Calculated properties

low-density non-crystalline InGaZnO4 (mass density 5.24 g/cm³), Zn atom (bonded to 3 O; 2.37 Å from the defect) at an O vacancy (charge +2; the missing O was bonded to 1 In and 3 Zn; nearest metals In at 2.2 Å, Zn at 2.3 Å, Zn at 2.4 Å, Zn at 2.5 Å and Ga at 3.6 Å); HSE06 on r2SCAN geometries (remark: such values missed their lab check; a learned potential made the glass; includes a lasting rearrangement of the glass); electric quadrupole interaction constant C_Q(⁶⁷Zn) 53.3 MHz